First-principles data

formula  symmetry  method  result
Sr7Pb2B2N4  P4/nmm  r2SCAN+rVV10  crystal density 5.05 g/cm^3; formation energy with respect to competing phases 127 meV atom⁻¹; E_coh 4.39 eV atom⁻¹; DOS(EF) 0.15 per eV per atom
Cu24Al7Sn  Fm-3m  r2SCAN, harmonic  min ω_opt(Γ) (r2SCAN, < 0 if imaginary) -23 cm^-1; highest Γ-point phonon frequency without LO-TO splitting (r2SCAN) 312 cm^-1; softest cell-doubling zone-boundary phonon in r2SCAN (imaginary frequencies given as negative) -10 cm^-1; frequency of the leading phonon instability in r²SCAN (negative, 0 if no mode is unstable) -23 cm^-1; phonon cutoff frequency from r2SCAN 312 cm^-1
TlSr11Te12O48  P2  HSE  calculated band gap Eg 1.2 eV
Ac2MgGeO6  Cmc21  HSE  total magnetic moment per atom 0.0 μB/atom
BaCoO2  P3121  r2SCAN+U  calculated band gap Eg 1.9 eV
Y2Rh6Si  Fm-3m  r²SCAN  elastic shear modulus 54 GPa; Young's modulus E 146 GPa
gallium sesquitelluride  P42/mnm  r2SCAN+rVV10  formation energy with respect to competing phases 32 meV atom⁻¹
scandium carbodiimide  R-3c  G₀W₀@r2SCAN  calculated QP gap at the G0W0 level 5.58 eV
Bi2(CN2)3  R-3c  r²SCAN  total magnetic moment per atom 0.0 μB/atom
GeTa2Te4  Pnnm  r2SCAN+rVV10  elastic shear modulus 38 GPa; Young's modulus E 95 GPa
barium metagermanate  P21/c  r²SCAN  total magnetic moment per atom 0.0 μB/atom
KNbO2  P63/mmc  r2SCANh  total magnetic moment per atom 0.0 μB/atom